Simulation summary

* C2Cd2Co3Ni3 (Pmmm, #47): DFT-r2SCAN density of states within about 0.2 eV of the Fermi energy 0.628 states/eV per atom
* AlIn4PSb4 (P4mm, #99), P = 2 GPa: RPBE density of states within about 0.2 eV of the Fermi energy 0.422 states/eV per atom
* body-centered tetragonal In: PBE+D3(BJ) density of states within about 0.2 eV of the Fermi energy 0.447 states/eV per atom, average band velocity magnitude at E_F 14.94 10⁵ m/s
* Co6NbTi (P-6m2, #187), shear strain of +2.25% between the [0001] and [1-100] directions: revTPSS density of states within about 0.2 eV of the Fermi energy 0.941 states/eV per atom, maximum local spin moment 0.001 Bohr magnetons
* MoReS3Se (P3m1, #156), -1.5% [1-100] uniaxial strain: PBE+D3(BJ) density of states within about 0.2 eV of the Fermi energy 0.383 states/eV per atom, elastic strain energy 2.245 meV per atom, uniaxial stress (tension positive) -2.819 GPa
* CuSSeV (Pmm2, #25): TPSS density of states within about 0.2 eV of the Fermi energy 0.271 states/eV per atom, average band velocity magnitude at E_F 2.823 10⁵ m/s, DOS spin polarization near E_F 99.93 %, maximum local spin moment 1.900 Bohr magnetons
* Cl6MoV (P-31m, #162), lattice fixed to that of VMoBr6: vdW-DF-cx density of states within about 0.2 eV of the Fermi energy 0.671 states/eV per atom, DOS spin polarization near E_F 77.31 %, maximum local spin moment 1.820 Bohr magnetons
* Ge2Pd6Si (P-6, #174), +0.5% equibiaxial strain in (0001): revPBE density of states within about 0.2 eV of the Fermi energy 0.219 states/eV per atom
* Co3Cu3W2 (Amm2, #38): WC density of states within about 0.2 eV of the Fermi energy 0.875 states/eV per atom
* LaRu3Si2 (P6/mmm, #191), -0.8% equibiaxial strain in (0001): LAK density of states within about 0.2 eV of the Fermi energy 0.810 states/eV per atom
* TiSi2 (Immm): DFT-PBEsol density of states within about 0.2 eV of the Fermi energy 0.457 states/eV per atom, average band velocity magnitude at E_F 5.949 10⁵ m/s
* Ba2CaOsO6 (Fm-3m), +2.25% biaxial strain in the (111) plane: DFT-PBEsol density of states within about 0.2 eV of the Fermi energy 0.507 states/eV per atom, DOS spin polarization near E_F 68.76 %, maximum local spin moment 1.147 Bohr magnetons, elastic strain energy 8.416 meV per atom, avg. in-plane stress (+ = tension) 4.234 GPa